According to DFT-r2SCAN, Ta on the Ti site (site 1 of 7) in Nb3 Ti13 (Amm2, No. 38) (1 in 26) has a unit-cell parameter a of 6.568 Å, a b of 8.879 Å, a c-axis lattice parameter of 9.570 Å, an average distance from the impurity site to the 10 nearest atoms of 2.859 Å and a volumetric strain based on volume per atom of 0.078 %.

At the DFT-r2SCAN level, a (11-20)-oriented Al1 Co3 surface (P-6m2, No. 187) (3.8 Å film) (remark: doubtful: it includes the strain energy of another functional's geometry) shows a surface energy of 2.2 J/m^2.

According to HISS, Hf2Nb2CN3 (P2/m) has a DOS within ~0.2 eV of E_F of 0.316 states/eV per atom.

According to DFT-r2SCAN, Mn on the Ir site in Cu3 Ir4 O12 (Im-3, No. 204) (1 in 8) has a unit-cell parameter a of 7.332 Å, an average distance from the impurity site to the 6 nearest atoms of 1.922 Å and a volumetric strain based on volume per atom of -1.154 %.

According to DFT-r2SCAN, the (110) surface of Nb8Au (I4/mmm) (20.5 Å film) has an average nearest-neighbor distance of 2.808 Å, a slab thickness between the outermost nuclei of 18.33 Å and a separation of the closest pair of atoms of 2.753 Å.

According to DFT-r2SCAN, a neutral Mg monovacancy (11-fold site) in Au3 Bi2 Mg8 (Cmmm, No. 65) (26-atom cell) has a DOS within ~0.4 eV of E_F of 0.301 states/eV per atom.

In the lab, undoped Ag1 Al1 Te2 (I-42d) shows a band gap of 2.27 eV. According to DFT-HSE06, Pt on the Ag site in Ag1 Al1 Te2 (I-42d, No. 122) (1 in 8) (remark: doubtful) has a calculated widest DOS gap near the Fermi level E_F of 0.858 eV.

At the r2SCAN+D3(BJ) level, Nb substituting for Zr in ZrTiSe4 (P2/m) (1 in 4) shows a DOS within ~0.4 eV of E_F of 0.361 states/eV per atom.

According to DFT-r2SCAN, Ga on the Pt site (site 1 of 2) in a sheet of Hf1 Pt2 Se8 Ti1 (1 in 4) has a calculated widest DOS gap near the Fermi level E_F of 0.782 eV and a calculated HOMO-LUMO energy gap ΔE_HL of 0.000 eV.

At the BEEF-vdW level, a (100)-oriented Ag5 Br1 F4 surface (I4/m, No. 87) (7.8 Å film) (remark: doubtful: it includes the strain energy of another functional's geometry) shows a surface energy of 0.3 J/m^2.

According to HSE06+D3, a freestanding sheet of Br2 F1 Y1 (P63/mmc, No. 194) (3 layers) has a calculated electronic band gap of 5.2 eV.

According to AM05, Sn on the In site (6-fold site) in Cs1 In3 (F222, No. 22) (1 in 18) (remark: doubtful: it includes the strain energy of another functional's geometry) has a substitution energy E_sub of 0.2 eV.

At the DFT-r2SCAN level, Cd on the Na site in H4 Mg1 Na2 O10 Se2 (P-1, No. 2) (1 in 4) shows a calculated widest DOS gap near the Fermi level E_F of 1.632 eV and a calculated HOMO-LUMO energy gap ΔE_HL of 1.138 eV.

According to PBEsol+DMFT, Ni6V6O20Cl (C2) has a highest long-lived on-site d-electron moment in the paramagnetic (PM) phase of 1.876 μ_B and a largest equal-time local magnetic moment of any d shell of 1.917 μ_B.

According to rev-vdW-DF2, Zn on the Cu site in Cu1 Pt2 S4 (P2/m, No. 10) (1 in 4) (remark: doubtful: it includes the strain energy of another functional's geometry) has a substitution energy E_sub of -0.2 eV.

At the DFT-HSE06 level, Al1 N1 V2 (P63/mmc, No. 194) shows a calculated electronic band gap of 0.0 eV.

At the r2SCAN+rVV10 level, a neutral As vacancy (next to 6 Cu and 1 Mg) in MgCuAs (P3m1) (54-atom cell) (remark: doubtful: the average over energy may be far from the value at the Fermi level itself, and can even change the other way) shows a DOS within ~0.4 eV of E_F of 0.129 states/eV per atom.

At the PET-OMat-S (machine-learned potential) level, a (0001)-oriented Mg4 Pd1 Zn2 surface (R-3m, No. 166) (21.6 Å film) shows a surface energy of 0.7 J/m^2.

At the MVS level, a (10-10)-oriented Al1 Pt2 Y1 surface (P63/mmc, No. 194) (11.2 Å film) shows a work function φ of 3.5 eV.

According to rev-vdW-DF2, a (110)-oriented Co1 Ni1 Pt2 surface (Pmm2, No. 25) (8.6 Å film) has a work function φ of 5.6 eV.

At the LAK level, a (110)-oriented zinc-blende BePo surface (F-43m, No. 216) (8.2 Å film) (remark: doubtful: it includes the strain energy of another functional's geometry) shows a surface energy of 0.3 J/m^2.

At the DFT-HSE06 level, a (100)-oriented Fe1 Hf1 P1 surface (Pnma, No. 62) (9.3 Å film) shows a DOS within ~0.2 eV of E_F of 0.367 states/eV per atom.

According to DFT-PBEsol, Fe4 Ta4 Ti1 V3 (P2/m, No. 10) has a formation enthalpy of -0.2 eV atom⁻¹.

According to DFT-PBEsol, a (100)-oriented Au1 Nb4 surface (C2/m, No. 12) (20.2 Å film) has a DOS within ~0.2 eV of E_F of 1.073 states/eV per atom.

According to DFT-r2SCAN, the (110) surface of Mg3HfAu4 (P4/mmm) (6.9 Å film) has a work function φ of 4.0 eV.

At the DFT-PBEsol level, a film with its surfaces parallel to the (100) planes of B2 Co1 Mo2 (about 11 Å thick, with Ni for the outermost Co) shows an average nearest-neighbor distance of 2.051 Å, a vertical distance between the top and bottom atoms of 9.403 Å and a nearest-neighbor distance between a substituted site and the rest of the film of 2.019 Å.

According to MACE-MPA-0 (machine-learned potential), a (110)-oriented Y1 Zn2 Zr1 surface (P4/mmm, No. 123) (4.8 Å film) has a surface energy of 1.2 J/m^2.

At the DFT-HSE06 level, a (110)-oriented Ir1 Ta1 surface (P4/mmm, No. 123) (4.0 Å film) shows a DOS within ~0.2 eV of E_F of 0.867 states/eV per atom.

According to BEEF-vdW, a freestanding sheet of H1 I1 O1 Pb1 (C2/m, No. 12) (3 layers) has an ionization energy of 6.0 eV.

According to DFT-PBEsol, a (0001)-oriented Ag1 Au1 surface (P-3m1, No. 164) (9.5 Å film) (remark: doubtful) has a work function φ of 5.1 eV.

According to DFT-r2SCAN, Al on the Ge site in Ge1 O8 Ti1 Zr2 (I-4, No. 82) (1 in 4) has a unit-cell parameter a of 4.924 Å, a c-axis lattice parameter of 10.50 Å, an average distance from the impurity site to the 4 nearest atoms of 1.791 Å and a volumetric strain based on volume per atom of -0.058 %.

According to PBEsol+SOC, Te on the I site in Bi2 Cl1 I1 Se2 (P3m1, No. 156) (1 in 4) (remark: doubtful: the moment doesn't fit the electron count, so bands are partly filled on this k-mesh) has a total magnetic moment per cell of 0.801 μ_B, a maximum atom-resolved spin moment of 0.182 μ_B and a magnitude of the largest atomic orbital magnetic moment of 0.118 μ_B.